Simulation summary

- Al7P4As3 [R3m], R3m order with 29% unlike pairs: PET-OMAD-S (machine-learned potential) total energy with respect to the R3m configuration with 43% unlike-atom pairs 0.123 meV atom⁻¹